Calculated properties

## ordered Ba0.8Ca0.2F2 (space group I4/m, No. 87)
r2SCAN results
elastic constant (C11): 102 GPa
elastic constant (C12): 45.0 GPa
elastic constant (C13): 46.6 GPa
elastic constant (C33): 104 GPa
elastic constant (C44): 24.7 GPa
elastic constant (C66): 26.2 GPa